DFT results

Formula; Method; Remark; D_0 [eV]
the gas-phase dissociation MgH(OH) → Mg(OH) + H; B2GP-PLYP-D3(BJ)//ωB97X-D3(BJ); not checked against measurements; 2.86